Calculated properties

Al-doped monoclinic Hf₀.₂₅Zr₀.₇₅O₂ (P21/c) with Al on 12.5% of cation sites and charge-compensating vacancies on 3.12% of O sites, stress-free, Zr₂₁Hf₇Al₄O₆₂ SQS supercell, one configuration by PBEsol (remark: not checked against measurements) -> mean optical dielectric constant 5.03
a-SiO₂ surface at a coverage of 4.1 F nm⁻², etch step (*O)SiF3 + CHF3(g) → *OCHF2 + SiF4(g) (CHF3 breaking the last Si-O back bond; once the site has reacted with 2 HF), surface Si with pre-reaction bonds to F of 1.56, 1.57 and 1.57 Å and to O of 1.60 Å, of which the 1.60 Å one breaks, lateral cell area 1.45 nm² by transition-state theory on HSE06-D3(BJ)//r2SCAN+rVV10 with a CCSD(T) cluster correction (remark: r2SCAN+rVV10 missed its lab check on barriers; a lower path may exist; one patch of a glass that a learned potential made; one site of one small amorphous model; the surface is metastable, as it has a lower form) -> log base 10 of the number of barrier crossings per second per open site from the gas at 25 °C and 1 Torr -52.3, log base 10 of the number of barrier crossings per second per open site from the gas at 250 °C and 1 Torr -29.5, log base 10 of the number of barrier crossings per second per open site from the gas at 600 °C and 1 Torr -17.1, log₁₀ of the surface reaction rate constant k (s⁻¹) from the adsorbed state at 25 °C -45.4, log₁₀ of the surface reaction rate constant k (s⁻¹) from the adsorbed state at 250 °C -21.2, log₁₀ of the surface reaction rate constant k (s⁻¹) from the adsorbed state at 600 °C -8.3
bilayer of GaSe-type In2SSe (S-In-In-Se from the bottom) in AbbA CaaC stacking, stacking listed bottom to top, anions in uppercase by r2SCAN+rVV10 (remark: not checked against measurements) -> VBM relative to the vacuum level above (at 0.19 of the way from Γ to K) -6.005 eV, layer 1 contribution to the VBM (layers counted from the bottom) 58 %, layer 2 contribution to the VBM (layers counted from the bottom) 42 %, E_C(Γ) − E_vac,top -4.353 eV, contribution of layer 1 from the bottom to the conduction band minimum 38 %, contribution of layer 2 from the bottom to the conduction band minimum 62 %
reaction Si2H6* → 2 SiH3* on Co/Si-terminated CoSi(100) precovered with 13.7 Si per nm², in-plane cell area 1.17 nm² by rev-vdW-DF2 (remark: this method missed its lab check on clean surfaces' barriers; it binds differently on the clean surface) -> coverage-induced shift of the transition-state energy from its clean-surface value, both relative to the gas phase 2.29 eV
the gas-phase protolysis Mo(CH2CHCH2)Cp(CO)2 + H2O2 → Mo(OOH)Cp(CO)2 + CH3CHCH2 by PW6B95-D3(BJ)//ωB97X-D3(BJ) (remark: the same calculation in ωB97M-V missed its lab check on activation energies; part of the path wasn't followed, so the barrier may be higher) -> enthalpy of activation at 298 K (singlet pathway, from separated reactants) 91.6 kJ/mol
surface-fluorinated (1̄11)-oriented monoclinic HfO₂ (fluorine areal density 18.3 nm⁻²), C atom (bonded to O and Co; C-O 1.14 Å, C-Co 1.73 Å) of intact adsorbed CoCp(CO)2, at a coverage of 0.76/nm² by r2SCAN on r2SCAN+rVV10 geometries (remark: the surface is metastable, as it has a lower form; a bond of the surface opens) -> ground-state QTAIM charge of C 1.01 e, Bader charge on C in the core-hole state, including the charge of the hole 0.45 e, Bader electrons gained by the adsorbate upon core-hole creation (overestimates the charge transfer) 0.07
zircon (ZrSiO₄), substitutional Be impurity at the Zr site by r2SCAN -> d_NN(Be–O) at q = +2 1.56 Å, magnitude of the Be displacement from its lattice site for defect charge +2 1.11 Å, d_NN(Be–O) at q = -1 1.55 Å, magnitude of the Be displacement from its lattice site for defect charge -1 1.17 Å, d_NN(Be–O) at q = -2 1.57 Å, magnitude of the Be displacement from its lattice site for defect charge -2 1.10 Å
rutile (titanium dioxide), substitutional Ir impurity at the Ti site, charge 0, spin 1/2, about C2h symmetry, nucleus: Ti with 6 O at 1.92 to 1.99 Å, 3.59 Å from the atom with the most spin, mean of 4 alike by r2SCAN on HSE06 geometries (remark: hardly checked against measurements for such a metal; in a test radical the isotropic part was over 25% off the all-electron value) -> ⁴⁷Ti Fermi contact term a_iso 0.60 MHz, dipolar hyperfine constant T for ⁴⁷Ti (A∥ = a_iso + 2T) -0.14 MHz
Si dangling bond (backed by three O) with added OH near the interface of SiO2 on Si0.5Ge0.5(001) strained to Si, z = 3.2 Å into amorphous SiO₂, with z = 0 at interface 2 by HISS (remark: one site in one model; the site was built around H, so may be tight; a lower structure may be missing; not checked against measurements) -> passivation reaction energy (exothermic negative), exchanging atoms with O₂ and H₂ gas molecules, Fermi level at mid-gap of Si₀.₅Ge₀.₅ -5.76 eV, defect passivation reaction energy from H₂O evolving 1/2 H₂, exothermic negative, E_F at midgap of Si₀.₅Ge₀.₅ -3.00 eV
the reaction hfac* + NH3* → Hhfac* + NH2* on Rh(100), Hhfac: hexafluoroacetylacetone (enol), hfac: hexafluoroacetylacetonate by harmonic transition-state theory on optB88-vdW//rev-vdW-DF2 (remark: the same calculation in rev-vdW-DF2 missed its lab check on barriers) -> log10 of the reverse reaction rate per site in s⁻¹ at unit coverages and 300 °C 6.0
tungsten (Im3̄m, cubic), magnesium atoms randomly occupying tungsten lattice sites, 12.0 defects per 100 lattice sites by PBEsol -> RMS atomic displacement from lattice sites 0.05 Å, largest principal strain against the perfect crystal at equal volume, in any cell, uncertain by up to 2 points 0.1 %
amorphous oxide with a metal composition of In:Ga:Zn = 2:1:3, O atom (bonded to 2 In and 2 Zn; 3.64 Å from the defect) at interstitial H (charge +1; as a hydroxyl; nearest metals Ga at 2.5 Å, In at 2.5 Å, Ga at 2.8 Å, Zn at 2.9 Å and In at 2.9 Å) by LAK on r2SCAN geometries (remark: such values missed their lab check; a learned potential made the glass) -> ¹⁷O NMR quadrupolar coupling parameter C_Q 3.00 MHz
amorphous InGaO_x (In/Ga = 1/2), O atom (neighbours Ga at 1.83 Å (which has 4 O), In at 2.10 Å (5 O), In at 2.26 Å (5 O)), sample 4, generated by quenching, no defect introduced by r2SCAN ΔSCF (remark: not checked against measurements; a learned potential made the glass) -> O 1s core-level binding energy shift relative to the O average in the defect-free film 0.15 eV
amorphous InZnO_x (In/Zn = 1/1), interstitial H (charge -1) by r2SCAN (remark: not checked against measurements; a learned potential made the glass; with the core hole its sign may differ; some sites may ionize in a larger cell; some sites aren't minima in HSE06; some sites include a lasting rearrangement of the glass; most sites probably have a lower form) -> O 1s initial-state core-level shift, 1σ across 29 sites, per-site mean over O within 4 Å of the defect, relative to the same atoms without the defect 0.09 eV
w-aluminum nitride, substitutional Au impurity at the Al site, charge +2, spin 1, about C3v symmetry, nucleus: N with 3 Al at 1.89 to 1.92 Å and 1 Au at 2.09 Å, with the most spin, mean of 3 alike by r2SCAN on HSE06 geometries (remark: in a test radical the isotropic part was over 25% off the all-electron value) -> isotropic hyperfine parameter A_iso of ¹⁴N 11.4 MHz, ¹⁴N anisotropic hyperfine constant b (A∥ = a + 2b) 7.80 MHz
MoI₄ on the (110) surface of molybdenum precovered with 10.7 silicon atoms per nm², in-plane cell area 1.12 nm² by rev-vdW-DF2 (remark: this method missed its lab check on clean surfaces; an adsorbed state may be short-lived) -> E_ads (negative if bound) -3.12 eV
bare Ru(0001), C atom (bonded to H and 2 C; one of 2 alike) of intact adsorbed PhSH, coverage 0.99 per nm² by RPBE ΔSCF on r2SCAN+rVV10 geometries (remark: not checked against measurements; at best metastable, as a reacted form is lower) -> core-level C 1s binding-energy shift (relative to C bonded to H and 2 C in gaseous PhSH, a mean over 2 such atoms, after adding the adsorbate-free surface's work function) -0.69 eV
bare GaN(10-10), F atom (bonded to C; one of 6 alike) of intact adsorbed hexafluoroacetylacetone (enol), coverage 1.01 per nm² by HSE06 ΔSCF on r2SCAN+rVV10 geometries (remark: its lab check passed, but had no case like this; at best metastable, as a reacted form is lower) -> F 1s BE (vs. E_vac of the adsorbate-free surface, one-point calibration to experiment) 692.80 eV
Na₂Si₂O₅ glass, reaction Si-O + HF → Si-F + H-O of one molecule with one Si-O bond, single site picked for low TS energy, d(Si–O) = 1.57 Å, attacked Si coordination 4 O, leaving O coordination 1 Si + 3 Na, angles to the bond at that O = 94°, 99°, 127° by r2SCAN on r2SCAN+rVV10 geometries (remark: not checked against measurements; a learned potential made the glass; other bonds change too; the search is unsure in glasses with a metal) -> insertion energy of the intact molecule from the gas phase to a site beside the bond in the empty glass -0.69 eV
an antiparallel bilayer of CdI2-type CaCl2 in AbC CbA stacking, sites lettered from the bottom, anions in capitals by rev-vdW-DF2 (remark: not checked against measurements) -> relative energy ΔE (reference: AbC AcB stacking) 61.65 meV per unit cell, interlayer distance between facing atomic planes 3.678 Å
gaseous SiH3(NEtMe), name: (ethylmethylamino)silane by G0W0@ωB97X-D3(BJ)//ωB97X-D3(BJ) (remark: not checked against measurements) -> E_B of occupied level 11 (numbered from the HOMO, degenerate levels grouped) 20.1 eV, E_B of occupied level 12 (numbered from the HOMO, degenerate levels grouped) 22.0 eV, E_B of occupied level 13 (numbered from the HOMO, degenerate levels grouped) 24.1 eV, E_B of occupied level 14 (numbered from the HOMO, degenerate levels grouped) 27.9 eV
(100)-oriented freestanding β-Ga₂O₃ (C2/m) film 6 cation layers thick, hkl for a, b, c = 12.2, 3.0, 5.8 Å, (2×1) lateral supercell, no adsorbates, 2 Zn_Ga and 1 V_O in each 35 Å² surface cell, dopants in cation layer 1 by one-shot HSE06 on r2SCAN+rVV10 orbitals and geometries (remark: not checked against measurements) -> solution energy (taking up wurtzite ZnO and giving off β-Ga2O3) 0.390 eV per Zn
MoSSe bilayer in the midpoint stacking of AbA BcB and AbA CaC, layers S-Mo-Se (lower) and Se-Mo-S (upper) counted from the bottom, compressed along the stacking direction at 1 GPa, stacking written bottom first, anions in caps by rev-vdW-DF2 (remark: not checked against measurements; sensitive to the choice of valence shells) -> H − H(AbA BcB) 21.45 meV per unit cell, interlayer distance between facing atomic planes 3.200 Å
amorphous oxide with a metal composition of In:Ga:Zn = 3:1:2, Ga atom (bonded to 4 O; 2.96 Å from the defect) at an O vacancy holding one H (charge -1; as H on metal; the missing O was bonded to 1 In and 2 Zn; nearest metals Zn at 1.8 Å, In at 1.9 Å, Zn at 1.9 Å, In at 3.1 Å and Ga at 3.5 Å) by r2SCAN (remark: not checked against measurements; a learned potential made the glass; it may ionize in a larger cell; metals trap two of the electrons, and in HSE06 such forms are almost never as stable as charge +1; without the cell's charged background, about 0.2 eV higher per unit of positive charge; with the core hole its sign may differ) -> initial-state ΔBE(Ga 1s) vs. the Ga mean in the defect-free film 0.26 eV, defect-induced initial-state shift in the Ga 1s binding energy of the same atom -0.15 eV
the aqueous cleavage of the Si-O bond of Si(CH3)3-OSi(OH)3 (a cluster model of a silylated oxide or low-k film) by H3PO4 with H3O⁺, 3 further explicit waters, etchant at 1 mol/L, its parts already together, direct path with no adduct by LC-ωPBE-D3(BJ)/SMD//B3LYP-D4 (remark: this method missed its lab check) -> G_rel of the reactant complex (RC) at 25 °C, with the infinitely separated reactants set to zero 27.6 kJ/mol, ΔG(separated reactants → product complex) at 25 °C 12.0 kJ/mol
exit-channel complex of the gas-phase NbF₅ + SiCl(CH₃)₃ → NbClF₄ + SiF(CH₃)₃ ligand exchange, singlet spin state by ωB97X-D3(BJ) -> Si–F distance (bond formed in the reaction) 1.69 Å, Mayer bond order of the new Si–F bond made by the reaction 0.75
3C-silicon carbide (F4̄3m, cubic), substitutional Mn impurity at the Si site, spin-polarized, total moment 3 μB at charge state 0 and 4 μB at charge state -1 by HISS + one-dimensional multiphonon theory with HSE06 coupling (remark: the carrier changes its orbital on the way; from an extrapolated curve; other routes probably dominate; such values missed their lab check badly, and real capture can be far faster) -> hole-capture cross section of the -1 charge state at room temperature, direct multiphonon process 4.5e-22 cm²
diamond cubic silicon, Te-O pair (Te_Si–Oᵢ), charge +1, spin 1/2, about Cs symmetry, nucleus: Si with 4 Si at 2.35 to 2.36 Å, 5.75 Å from the atom with the most spin, mean of 2 alike, the higher in isotropic coupling's size of 2 such by r2SCAN on HSE06 geometries (remark: probably depends on the cell's size) -> Voronoi spin population of the atom 0.007 electrons
the aqueous equilibrium [Zn(NO3)2(H2O)4] + NO3⁻ ⇌ [Zn(NO3)3(H2O)3]⁻ + H2O, ligand, in any protonation state: nitrate by LC-ωPBE-D3(BJ)/SMD//B3LYP-D4 with no outer waters (remark: the same calculation in ωB97M-V/SMD missed its lab check; the method's mean absolute error on like measurements is 10.4 log units) -> log K for binding at 25 °C -0.8
bare MgO(100), recoil ejection of O from the surface, kick 50° from the outward normal at a random open azimuth to the O atom, which has 5 O-Mg bonds to the surface and is outermost, 1.41 nm² cell at 0 K by RPBE on r2SCAN geometries (remark: not checked against measurements) -> E_removal (neutral O to infinite separation, unrelaxed) 8.68 eV
a-InGaZnO₄ with 6.9 surface OH sites per nm², band of the Si-N stretch of NH bonded to C and Si (mixed with the rock of SiH2 bonded to N and O; one mode per cell) at the reacting site before the step O-H* + O-SiH2(NHtBu)* → (O)2SiH2* + tBuNH2 (earlier: SiH2(NHtBu)2 binds at O-H and loses NHtBu as tBuNH2), in-plane cell area of 1.2 nm² by PBEsol (remark: such values missed their lab check in r2SCAN+rVV10; one small patch, and a learned potential made the glass) -> harmonic frequency 589 cm^-1
beta-Ga2O3 (C2/m), Al on Ga's site next to Zn on Ga's site, charge 0, spin 1/2, on the Ga site with 4 O at a mean 1.84 Å and the Ga site with 6 O at a mean 2.00 Å, about C1 symmetry, nucleus: Zn with 4 O at 1.89 to 2.03 Å, part of the defect, 2.03 Å from the atom with the most spin by HSE06 (remark: the isotropic part lacks core polarization) -> a_iso(⁶⁷Zn) -10.4 MHz, axial component (A∥ − A_iso)/2 of the ⁶⁷Zn hyperfine tensor -1.22 MHz